Computed values

isolated N⁰–Mo⁰ atom pair, lowest electronic state found, the interaction energy over the bare nuclei's repulsion | scalar-relativistic r²SCAN (remark: not checked against measurements) | φ(r = 0.15 Å): 0.343 | φ(r = 0.2 Å): 0.269 | φ(r = 0.25 Å): 0.214 | φ(r = 0.3 Å): 0.169 | φ(r = 0.35 Å): 0.134 | φ(r = 0.4 Å): 0.107
an isolated pair of neutral Nb and Cs atoms, lowest electronic state found, the interaction energy over the bare nuclei's repulsion | scalar-relativistic r²SCAN (remark: not checked against measurements) | φ(r = 0.8 Å): 0.0159 | φ(r = 0.9 Å): 0.0115 | φ(r = 1 Å): 0.00853 | φ(r = 1.1 Å): 0.00634 | φ(r = 1.2 Å): 0.00471 | φ(r = 1.3 Å): 0.00350
isolated He⁰–In⁰ atom pair, lowest electronic state found, the interaction energy over the bare nuclei's repulsion | scalar-relativistic r²SCAN (remark: not checked against measurements) | φ(r = 1.3 Å): 0.00621 | φ(r = 1.4 Å): 0.00459 | φ(r = 1.5 Å): 0.00342 | φ(r = 1.6 Å): 0.00258 | φ(r = 1.8 Å): 0.00149 | φ(r = 2 Å): 0.000876
isolated Be⁰–Br⁰ atom pair, lowest electronic state found, the interaction energy over the bare nuclei's repulsion | scalar-relativistic r²SCAN (remark: not checked against measurements) | φ(r = 0.35 Å): 0.149 | φ(r = 0.4 Å): 0.124 | φ(r = 0.45 Å): 0.102 | φ(r = 0.5 Å): 0.0834 | φ(r = 0.6 Å): 0.0574 | φ(r = 0.7 Å): 0.0412
an isolated pair of neutral Ti and Hg atoms, lowest electronic state found, the interaction energy over the bare nuclei's repulsion | scalar-relativistic r²SCAN (remark: not checked against measurements; r2SCAN's free Ti atom has a configuration that isn't the lowest in CCSD(T)) | φ(r = 1.6 Å): 0.000970 | φ(r = 1.8 Å): 0.000488 | φ(r = 2 Å): 0.000221 | φ(r = 2.2 Å): 7.58e-05 | φ(r = 2.4 Å): 6.37e-08 | φ(r = 2.6 Å): -3.53e-05
an isolated pair of neutral Mg and As atoms, lowest electronic state found, the interaction energy over the bare nuclei's repulsion | scalar-relativistic r²SCAN (remark: not checked against measurements) | φ(r = 0.5 Å): 0.0701 | φ(r = 0.6 Å): 0.0494 | φ(r = 0.7 Å): 0.0339 | φ(r = 0.8 Å): 0.0230 | φ(r = 0.9 Å): 0.0160 | φ(r = 1 Å): 0.0114
isolated As⁰–Ag⁰ atom pair, lowest electronic state found, the interaction energy over the bare nuclei's repulsion | scalar-relativistic r²SCAN (remark: not checked against measurements; the basis may hold a barely bound electron too tightly) | φ(r = 0.35 Å): 0.100
isolated Cs⁰–Bi⁰ atom pair, lowest electronic state found, the interaction energy over the bare nuclei's repulsion | scalar-relativistic r²SCAN (remark: not checked against measurements; lacks spin-orbit coupling, which matters here) | φ(r = 1.2 Å): 0.00328 | φ(r = 1.3 Å): 0.00245 | φ(r = 1.4 Å): 0.00185 | φ(r = 1.5 Å): 0.00140 | φ(r = 1.6 Å): 0.00105 | φ(r = 1.8 Å): 0.000589
isolated Ca⁰–Rh⁰ atom pair, lowest electronic state found, the interaction energy over the bare nuclei's repulsion | scalar-relativistic r²SCAN (remark: not checked against measurements) | φ(r = 0.25 Å): 0.181 | φ(r = 0.3 Å): 0.145 | φ(r = 0.35 Å): 0.115 | φ(r = 0.4 Å): 0.0912 | φ(r = 0.45 Å): 0.0739 | φ(r = 0.5 Å): 0.0606
an isolated pair of neutral Ge and Ir atoms, lowest electronic state found, the interaction energy over the bare nuclei's repulsion | scalar-relativistic r²SCAN (remark: not checked against measurements; lacks spin-orbit coupling, which matters here) | φ(r = 1.6 Å): 0.000281 | φ(r = 1.8 Å): -7.58e-05 | φ(r = 2 Å): -0.000240
an isolated pair of neutral He and Ba atoms, lowest electronic state found, the interaction energy over the bare nuclei's repulsion | scalar-relativistic r²SCAN (remark: not checked against measurements) | φ(r = 1.4 Å): 0.00754 | φ(r = 1.5 Å): 0.00582 | φ(r = 1.6 Å): 0.00445 | φ(r = 1.8 Å): 0.00257 | φ(r = 2 Å): 0.00151 | φ(r = 2.2 Å): 0.000955
isolated F⁰–Mg⁰ atom pair, lowest electronic state found, the interaction energy over the bare nuclei's repulsion | scalar-relativistic r²SCAN (remark: not checked against measurements) | φ(r = 1.5 Å): -0.00361
an isolated pair of neutral Al and Zr atoms, lowest electronic state found, the interaction energy over the bare nuclei's repulsion | scalar-relativistic r²SCAN (remark: not checked against measurements) | φ(r = 0.2 Å): 0.260 | φ(r = 0.25 Å): 0.200 | φ(r = 0.3 Å): 0.156 | φ(r = 0.35 Å): 0.125 | φ(r = 0.4 Å): 0.103 | φ(r = 0.45 Å): 0.0855
isolated Al⁰–Te⁰ atom pair, lowest electronic state found, the interaction energy over the bare nuclei's repulsion | scalar-relativistic r²SCAN (remark: not checked against measurements) | φ(r = 1.1 Å): 0.00854 | φ(r = 1.2 Å): 0.00630 | φ(r = 1.3 Å): 0.00463 | φ(r = 1.4 Å): 0.00334 | φ(r = 1.5 Å): 0.00230 | φ(r = 1.6 Å): 0.00147
an isolated pair of neutral Cr and Sn atoms, lowest electronic state found, the interaction energy over the bare nuclei's repulsion | scalar-relativistic r²SCAN (remark: not checked against measurements) | φ(r = 0.3 Å): 0.135 | φ(r = 0.35 Å): 0.106 | φ(r = 0.4 Å): 0.0846 | φ(r = 0.45 Å): 0.0689 | φ(r = 0.5 Å): 0.0565 | φ(r = 0.6 Å): 0.0368
isolated Be⁰–Kr⁰ atom pair, lowest electronic state found, the interaction energy over the bare nuclei's repulsion | scalar-relativistic r²SCAN (remark: not checked against measurements) | φ(r = 1.4 Å): 0.00615 | φ(r = 1.5 Å): 0.00466 | φ(r = 1.6 Å): 0.00360 | φ(r = 1.8 Å): 0.00230 | φ(r = 2 Å): 0.00157 | φ(r = 2.2 Å): 0.00111